* β′-arsenic telluride: G0W0 from r²SCAN (with r²SCAN's spin-orbit coupling added) theoretical smallest direct gap from G0W0 with spin-orbit coupling 0.51 eV, lowest direct bandgap relative to the fundamental bandgap (one-shot GW with spin-orbit interaction) 0.04 eV
* HfZr3Sn4O12 (Pc): G0W0 from r²SCAN (with r²SCAN's spin-orbit coupling added) theoretical smallest direct gap from G0W0 with spin-orbit coupling 2.28 eV, lowest direct bandgap relative to the fundamental bandgap (one-shot GW with spin-orbit interaction) 0.03 eV
* CdTe2 (Pa-3): G0W0 from r²SCAN (with r²SCAN's spin-orbit coupling added) theoretical smallest direct gap from G0W0 with spin-orbit coupling 1.31 eV, lowest direct bandgap relative to the fundamental bandgap (one-shot GW with spin-orbit interaction) 0.26 eV
* cadmium hydroxyfluoride (Cd(OH)F) (P6_3mc): G0W0 from r²SCAN (with r²SCAN's spin-orbit coupling added) theoretical smallest direct gap from G0W0 with spin-orbit coupling 4.93 eV, lowest direct bandgap relative to the fundamental bandgap (one-shot GW with spin-orbit interaction) 0.00 eV
* GeO2 (Pnma): G0W0 from r²SCAN (with r²SCAN's spin-orbit coupling added) theoretical smallest direct gap from G0W0 with spin-orbit coupling 5.24 eV, lowest direct bandgap relative to the fundamental bandgap (one-shot GW with spin-orbit interaction) 0.00 eV
* HgBeTe2 (I-42d): G0W0 from r²SCAN (with r²SCAN's spin-orbit coupling added) theoretical smallest direct gap from G0W0 with spin-orbit coupling 1.78 eV, lowest direct bandgap relative to the fundamental bandgap (one-shot GW with spin-orbit interaction) 0.00 eV
* YSb3Te6 (P2_1/m): G0W0 from r²SCAN (with r²SCAN's spin-orbit coupling added) theoretical smallest direct gap from G0W0 with spin-orbit coupling 0.76 eV, lowest direct bandgap relative to the fundamental bandgap (one-shot GW with spin-orbit interaction) 0.14 eV
* Ca3GeSe2S2 (P2_1): G0W0 from r²SCAN (with r²SCAN's spin-orbit coupling added) theoretical smallest direct gap from G0W0 with spin-orbit coupling 2.09 eV, lowest direct bandgap relative to the fundamental bandgap (one-shot GW with spin-orbit interaction) 0.00 eV